orthorhombic TiTh$_2$N$_4$ (space group Cmce, #64) by DFT-r2SCAN => unsigned quadrupole coupling constant (QCC) of Ti 50.5 MHz, position of the highest-frequency peak in the titanium NQR spectrum 10.8 MHz
trigonal BiZrHfAs (space group P-3m1, #164) by DFT-r2SCAN => unsigned quadrupole coupling constant (QCC) of Zr 6.68 MHz, position of the highest-frequency peak in the zirconium NQR spectrum 2.01 MHz, main component V$_{zz}$ of the EFG tensor at Bi -10.6 ×10²¹ V/m², η$_Q$(Bi) 0.00, unsigned quadrupole coupling constant (QCC) of Bi 108 MHz, position of the highest-frequency peak in the bismuth NQR spectrum 18.0 MHz
tetragonal Fe$_5$NbHf$_2$B$_2$ (space group P4/mbm, #127) by DFT-r2SCAN => unsigned quadrupole coupling constant (QCC) of Nb 9.82 MHz, position of the highest-frequency peak in the niobium NQR spectrum 1.64 MHz, main component V$_{zz}$ of the EFG tensor at B -0.13 ×10²¹ V/m², η$_Q$(B) 0.78, unsigned quadrupole coupling constant (QCC) of B 0.127 MHz, position of the highest-frequency peak in the boron NQR spectrum 0.070 MHz
TiV4Cr (space group P21/m) by DFT-r2SCAN => unsigned quadrupole coupling constant (QCC) of Cr 4.02 MHz, position of the highest-frequency peak in the chromium NQR spectrum 2.01 MHz
AgPb2IBr4 (space group C2/m) by r2SCAN+rVV10 => unsigned quadrupole coupling constant (QCC) of I 526 MHz, position of the highest-frequency peak in the iodine NQR spectrum 155 MHz
monoclinic HfCoKSe$_3$ (space group P2$_1$/m, #11) by DFT-r2SCAN => unsigned quadrupole coupling constant (QCC) of Co 26.1 MHz, position of the highest-frequency peak in the cobalt NQR spectrum 5.59 MHz, main component V$_{zz}$ of the EFG tensor at Hf -4.76 ×10²¹ V/m², η$_Q$(Hf) 0.49, unsigned quadrupole coupling constant (QCC) of Hf 388 MHz, position of the highest-frequency peak in the hafnium NQR spectrum 81.1 MHz
tetragonal Cu$_9$BaGe$_4$ (space group I4/mcm, #140) by DFT-r2SCAN => unsigned quadrupole coupling constant (QCC) of Ge 30.1 MHz, position of the highest-frequency peak in the germanium NQR spectrum 4.94 MHz
rhombohedral TiSbS$_2$ (space group R-3m, #166) by DFT-r2SCAN => unsigned quadrupole coupling constant (QCC) of Sb 339 MHz, position of the highest-frequency peak in the antimony NQR spectrum 102 MHz, main component V$_{zz}$ of the EFG tensor at S 5.76 ×10²¹ V/m², η$_Q$(S) 0.00, unsigned quadrupole coupling constant (QCC) of S 9.66 MHz, position of the highest-frequency peak in the sulfur NQR spectrum 4.83 MHz